DFT results

With DFT (PBE), we obtain for WTiCV (space group R3m) a mean density of states in a window of roughly ±0.2 eV centred on EF of 0.777 states/eV per atom and a Fermi-surface average of vF of 2.299 10⁵ m/s. Calculations on ordered Sn0.375Ge0.625 (space group Cm) (+6.75% shear strain between [010] and [100]) with DFT (PBEsol) yield a mean density of states in a window of roughly ±0.2 eV centred on EF of 0.165 states/eV per atom. With DFT (PBE), we obtain for ZrNbMo2 (space group P2/m) a mean density of states in a window of roughly ±0.2 eV centred on EF of 1.043 states/eV per atom. Calculations on MgZr2N3Cl (space group P4/mmm) with r2SCAN meta-GGA (remark: doubtful) yield a mean density of states in a window of roughly ±0.2 eV centred on EF of 0.077 states/eV per atom. With DFT (PBE), we obtain for HfMoN2 (space group P-6m2) a mean density of states in a window of roughly ±0.2 eV centred on EF of 0.627 states/eV per atom, a Fermi-surface average of vF of 2.648 10⁵ m/s, an isotropic shear modulus μ (Hill approximation) of 121.2 GPa, a Hill Young's modulus EH of 318.5 GPa, a c11 of 464.3 GPa and a c12 of 183.1 GPa. Calculations on ScMg (space group Pm-3m) (on the lattice of CeMg) with DFT-LDA yield a mean density of states in a window of roughly ±0.2 eV centred on EF of 1.449 states/eV per atom and a Fermi-surface average of vF of 2.982 10⁵ m/s. With DFT-LDA, we obtain for Ta4Ru2N3 (space group C2/m) (on the lattice of Ta4Nb2N3) a mean density of states in a window of roughly ±0.2 eV centred on EF of 0.662 states/eV per atom. Calculations on Sc2TaBiN4 (space group P-6m2) with MS2 yield a mean density of states in a window of roughly ±0.2 eV centred on EF of 0.267 states/eV per atom. Calculations on YSnPI2 (space group P-6m2) (at 6 GPa) with MS2 (remark: doubtful) yield a mean density of states in a window of roughly ±0.2 eV centred on EF of 0.133 states/eV per atom. Calculations on C15 ZrV2 (-3.6% biaxial strain in the (001) plane, other dimensions held) with LDA+SOC yield a mean density of states in a window of roughly ±0.2 eV centred on EF of 1.674 states/eV per atom. Calculations on CaF2-type CoSi2 (-0.5% biaxial strain in the (111) plane) with DFT (PBEsol) yield a mean density of states in a window of roughly ±0.2 eV centred on EF of 0.337 states/eV per atom, a Fermi-surface average of vF of 7.590 10⁵ m/s, an E_strain of 0.732 meV atom⁻¹ and an average of the two in-plane principal stresses (tension taken as positive) of -1.822 GPa. With PBEsol+SOC, we obtain for TaW (space group Cmmm) (-4.5% uniaxial strain along [010]) a mean density of states in a window of roughly ±0.2 eV centred on EF of 0.712 states/eV per atom and a Fermi-surface average of vF of 6.495 10⁵ m/s. Calculations on LiRh (space group P-6m2) (-3% biaxial strain in the (0001) plane, other dimensions held) with DFT (PBEsol) yield a mean density of states in a window of roughly ±0.2 eV centred on EF of 0.657 states/eV per atom, a Fermi-surface average of vF of 4.920 10⁵ m/s, an E_strain of 36.00 meV atom⁻¹ and an average of the two in-plane principal stresses (tension taken as positive) of -15.83 GPa. With DFT-LDA, we obtain for Li2PdSb (space group F-43m) a mean density of states in a window of roughly ±0.2 eV centred on EF of 0.298 states/eV per atom, a Fermi-surface average of vF of 8.345 10⁵ m/s, a ħω_p (directional average) of 6.145 eV and a directionally averaged resistivity–mean free path product of 11.28 10⁻¹⁶ Ω m². With SCAN, we obtain for VO2 (space group P42/mnm) (on the lattice of NbO2) a mean density of states in a window of roughly ±0.2 eV centred on EF of 0.323 states/eV per atom, a spin polarization near the Fermi level of 100 % and a largest local magnetic moment (spin contribution) of 1.208 Bohr magnetons. Calculations on Mo2Fe (space group Fmmm) (+3% uniaxial strain along [001], other dimensions held) with vdW-DF-C09 yield a mean density of states in a window of roughly ±0.2 eV centred on EF of 0.699 states/eV per atom, a Fermi-surface average of vF of 5.199 10⁵ m/s, a spin polarization near the Fermi level of 9.41 % and a largest local magnetic moment (spin contribution) of 2.313 Bohr magnetons. With DFT-LDA, we obtain for ordered In0.8Ga0.2P0.2As0.8 (space group I4mm) a mean density of states in a window of roughly ±0.2 eV centred on EF of 0.521 states/eV per atom. With r2SCAN meta-GGA, we obtain for a two-dimensional crystal of TaMoSeTe3 (+2% uniaxial strain in its plane, at right angles to a shortest lattice vector) a mean density of states in a window of roughly ±0.2 eV centred on EF of 0.630 states/eV per atom, an E_strain of 3.460 meV atom⁻¹ and a σ2D (uniaxial, tensile positive) of 1.546 N/m. Calculations on VMoN2 (space group R-3m) with optB88-vdW (remark: doubtful) yield a mean density of states in a window of roughly ±0.2 eV centred on EF of 0.868 states/eV per atom and a Fermi-surface average of vF of 3.812 10⁵ m/s. Calculations on Mn2S3 (space group R-3c) with AM05 yield a mean density of states in a window of roughly ±0.2 eV centred on EF of 0.580 states/eV per atom and a largest local magnetic moment (spin contribution) of 2.139 Bohr magnetons. With DFT-LDA, we obtain for TiIrCoAl (space group Pmmm) a mean density of states in a window of roughly ±0.2 eV centred on EF of 0.725 states/eV per atom, a Fermi-surface average of vF of 2.849 10⁵ m/s, a spin polarization near the Fermi level of 1.35 % and a largest local magnetic moment (spin contribution) of 0.404 Bohr magnetons. With WC, we obtain for LuAg2 (space group I4/mmm) a mean density of states in a window of roughly ±0.2 eV centred on EF of 0.359 states/eV per atom and a Fermi-surface average of vF of 6.593 10⁵ m/s. Calculations on In2V2O3S3 (space group C2) (+0.8% biaxial strain in the (001) plane) with DFT (PBE) yield a mean density of states in a window of roughly ±0.2 eV centred on EF of 0.412 states/eV per atom, a spin polarization near the Fermi level of 86.10 %, a largest local magnetic moment (spin contribution) of 1.384 Bohr magnetons, an E_strain of 1.019 meV atom⁻¹ and an average of the two in-plane principal stresses (tension taken as positive) of 1.211 GPa. Calculations on In (space group Pm-3m) with DFT (PBE) yield a mean density of states in a window of roughly ±0.2 eV centred on EF of 0.567 states/eV per atom. Calculations on CsCl-type LaHg with DFT (PBE) yield a mean density of states in a window of roughly ±0.2 eV centred on EF of 1.463 states/eV per atom and a Fermi-surface average of vF of 3.062 10⁵ m/s. Calculations on TiPdSi2 (space group P4/mmm) (on the lattice of TiNiSi2) with DFT (PBEsol) yield a mean density of states in a window of roughly ±0.2 eV centred on EF of 0.460 states/eV per atom and a Fermi-surface average of vF of 4.458 10⁵ m/s. Calculations on CdCoO3 (space group P4/mmm) with WC yield a mean density of states in a window of roughly ±0.2 eV centred on EF of 0.559 states/eV per atom, a spin polarization near the Fermi level of -70.86 % and a largest local magnetic moment (spin contribution) of 1.643 Bohr magnetons. With DFT (PBEsol), we obtain for Ru2Co (space group P63/mmc) a mean density of states in a window of roughly ±0.2 eV centred on EF of 1.011 states/eV per atom, a spin polarization near the Fermi level of -1.16 %, a largest local magnetic moment (spin contribution) of 1.034 Bohr magnetons, a ħω_p (directional average) of 6.911 eV, an in-plane Drude plasma frequency of 7.060 eV and a Drude plasma energy ħω_p along the c axis of 6.604 eV. With DFT (PBE), we obtain for Ta2Mo3CN4 (space group P3m1) (on the lattice of Ta2V3CN4) a mean density of states in a window of roughly ±0.2 eV centred on EF of 0.382 states/eV per atom. With DFT (PBEsol), we obtain for Si5C3 (space group Pm) (at 3 GPa) a mean density of states in a window of roughly ±0.2 eV centred on EF of 0.237 states/eV per atom. With DFT (PBEsol), we obtain for Hg2SSe (space group P4/mmm) a mean density of states in a window of roughly ±0.2 eV centred on EF of 0.469 states/eV per atom and a Fermi-surface average of vF of 6.007 10⁵ m/s. Calculations on Ba2Bi (space group I4/mmm) with DFT (PBEsol) yield a mean density of states in a window of roughly ±0.2 eV centred on EF of 0.637 states/eV per atom.